Computed values

| Crystal | Space group | Method | Result |
|---|---|---|---|
| CaNi4Ga | Cmmm | r²SCAN | bulk modulus 135 GPa |
| Pt35SnS36 | Pmm2, No. 25 | r²SCANh | volume 18.7 Å³ per atom |
| LuBiMg2O6 | R3, No. 146 | r²SCAN | density 7.27 g/cm³; energy above competing phases 48 meV/atom; cohesive energy 5.16 eV/atom |
| MgSe2 | Pnnm | DD-r²SCANH with spin-orbit coupling | calculated band gap 2.41 eV |